{"compound": "orthorhombic LuZr₂N₂", "space_group": "Immm", "method": "r2SCAN", "enthalpy of formation [eV/atom]": -1.57}
{"compound": "tetragonal YbClF", "space_group": "P4/nmm", "method": "PBE", "volumetric mass density [g/cm³]": 7.02, "ΔE vs. competing phases [meV atom⁻¹]": -15, "E_coh per atom [eV/atom]": 4.42}
{"compound": "cubic Tl₃TaSe₄", "space_group": "I4̄3m", "method": "r2SCAN", "enthalpy of formation [eV/atom]": -0.71}
{"compound": "tetragonal Na₃LiPd₂Hg₂", "space_group": "I4̄2d", "method": "r2SCAN", "theoretical energy band gap [eV]": 0.00}
{"compound": "hexagonal LiYSi", "space_group": "P6̄2m", "system": "NSP calculation", "method": "r2SCAN", "shear elastic modulus [GPa]": 52, "Young's modulus of elasticity [GPa]": 122}
{"compound": "orthorhombic HoAu₃", "space_group": "Pmmn", "method": "PBE", "remark": "4f moments left out", "net magnetization [μB per atom]": 0.00}
{"compound": "CsInSn2Se6", "space_group": "P1", "method": "HSEsol", "theoretical smallest direct gap [eV]": 2.25, "volumetric mass density [g/cm³]": 5.00, "expt.": "CsInSn2Se6 (trigonal): density = 5.02 g/cm³ (calculated from X-ray cell)"}
{"compound": "orthorhombic Li₂Cu₃SiP", "space_group": "Cmcm", "method": "r2SCAN", "net magnetization [μB per atom]": 0.00}
{"compound": "triclinic (H₃O)BeAsO₄", "space_group": "P1", "method": "r2SCAN", "net magnetization [μB per atom]": 0.00}
{"compound": "rhombohedral NiCr₂TiO₆", "space_group": "R3", "method": "r2SCAN+U", "highest magnetic moment on any atom [μ_B]": 2.47, "Js [T]": 0.47, "energy gain of the FM state over the most stable alternative spin configuration [meV per magnetic atom]": -23}
{"compound": "monoclinic AuSnAs", "space_group": "C2", "method": "r2SCAN", "net magnetization [μB per atom]": 0.00}
{"compound": "monoclinic K₂OsBr₆", "space_group": "C2/m", "method": "r2SCAN", "highest magnetic moment on any atom [μ_B]": 1.28, "Js [T]": 0.00, "energy gain of the FM state over the most stable alternative spin configuration [meV per magnetic atom]": -61}